Calculated properties

crystal & symmetry & theory & net spin moment [μB per atom] \\
\hline
rhombohedral HfP₂Se₆ & R3 & r2SCAN+rVV10 & 0.0 \\